Calculated properties

We ran r2SCAN+rVV10 on the band of the Si-H stretch of SiH2 bonded to two Si (the higher in wavenumber of 2 such; one mode per cell) at the reacting site before the step H* + H* → H2(g) (with one atom from each of two neighbouring top atoms that aren't dimerised (SiH-H and GeH-H); each site atom also has an outer H) on H-covered Si(001)-2×1 (2.4 nm² cell) and found that its harmonic frequency ω is 2199 cm-1, its anharmonicity-corrected wavenumber (Morse model) is 2120 cm-1 and its harmonic vibrational frequency upon H-to-D isotopic substitution is 1584 cm-1. When the reaction IrOF(g) + e⁻ → IrF⁻(g) + O(g) is calculated with CCSD(T)//ωB97X-D3(BJ) (remark: not checked against measurements; some of this molecule's thresholds have a large triples correction), the Eth (thermochemical, 0 K) is 4.22 eV.